Computed values

ZrV3B4 in Pmm2, lattice fixed to that of ZrTa3B4
functional: r²SCAN
mean NN distance: 2.115 Å
mean distance between the V site and its first-shell neighbors: 2.372 Å

ZrTi3Mo6Cr2 in R3m, on the lattice of Hf3ZrMo6Cr2
functional: r²SCAN
mean NN distance: 2.745 Å
⟨d⟩ from the Ti site to its 16 NNs: 3.116 Å

Y3AlN4 in R3m, on the lattice of In3AlN4
functional: r²SCAN
mean NN distance: 2.039 Å
⟨d⟩ from the Y site to its 4 NNs: 2.148 Å

Pb3ZnSTe3 in R3m, lattice fixed to that of Pb3CdSTe3
functional: HSE06
remark: doubtful: a control may not isolate what it is meant to, or may not be quite as described
mean NN distance: 2.972 Å
⟨d⟩ from the Zn site to its 6 NNs: 3.010 Å

Ga3AlPAs3 in Pmm2, +3% equibiaxial strain in (001), other strain components zero
functional: r²SCAN
mean NN distance: 2.474 Å
shortest Ga nearest-neighbour distance: 2.447 Å
longest Ga–neighbour distance in the first coordination sphere: 2.497 Å

NaScOsH6 in F-43m, on the lattice of NaLaOsH6
functional: r²SCAN
mean NN distance: 1.913 Å
⟨d⟩ from the Sc site to its 12 NNs: 2.593 Å

beta-molybdenum digermanide in I4/mmm, +1.5% shear, axes [001] and [100]
functional: r²SCAN
mean NN distance: 2.660 Å
shortest Ge nearest-neighbour distance: 2.648 Å
longest Ge–neighbour distance in the first coordination sphere: 2.772 Å

Hf2RuN3 in Immm, on the lattice of Hf2NbN3
functional: r²SCAN
mean NN distance: 2.212 Å
⟨d⟩ from the Ru site to its 6 NNs: 2.274 Å

Cu2B2S3Se in C2, +2% equibiaxial strain in (001), other strain components zero
functional: r²SCAN
mean NN distance: 2.067 Å
shortest Cu nearest-neighbour distance: 2.279 Å
longest Cu–neighbour distance in the first coordination sphere: 2.409 Å

CsRbH4N2 in Pm, lattice fixed to that of CsKH4N2
functional: PBEsol
mean NN distance: 1.515 Å
⟨d⟩ from the Rb site to its 5 NNs: 2.969 Å

La3GaC in Pm-3m, lattice fixed to that of Gd3GaC
functional: PBEsol
mean NN distance: 2.621 Å
⟨d⟩ from the La site to its 2 NNs: 2.421 Å

Be2SbN3 in Cmc21, lattice fixed to that of Be2PN3
functional: r²SCAN
mean NN distance: 1.671 Å